When WC-type WN ((0001) in-plane biaxial strain of +3%) is calculated with GGA-PBEsol, the strain normal to the (0001) plane is -2.120 %.

When Ti6CN5 (space group P2/m) ([010] axis strained uniaxially by +1.5%) is calculated with GFN1-xTB (tight binding), the volume is 9 Å³ per atom.

When SnZnO2 (space group R3m) is calculated with MACE-MPA-0 (machine-learned potential), the volume is 16 Å³ per atom.

We ran SevenNet-l3i5 (machine-learned potential) on CuGeO2 (space group P4/nmm) and found that its volume is 15 Å³ per atom.